fresnoite-type K2V3O8; LDA+U; spin-spiral wavenumber q (generalised Bloch theorem) 0 ° per nm